## AgInSn (C2/m), +2% uniaxial strain along [001]
DFT-LDA results
density of states within about 0.2 eV of the Fermi energy: 0.471 states/eV per atom

## orthorhombic MgCrFe2B4 (Pmmm)
SOGGA results
density of states within about 0.2 eV of the Fermi energy: 0.401 states/eV per atom
spin polarisation near the Fermi level: 5.81 %
largest local spin magnetic moment μ_spin: 1.092 μB

## tetragonal Co4Rh (I4/m)
DFT-LDA results
density of states within about 0.2 eV of the Fermi energy: 1.539 states/eV per atom
spin polarisation near the Fermi level: -36.03 %
largest local spin magnetic moment μ_spin: 1.682 μB

## Ti (R-3m)
TM results
density of states within about 0.2 eV of the Fermi energy: 1.185 states/eV per atom
Fermi velocity averaged over the Fermi surface: 2.765 10⁵ m/s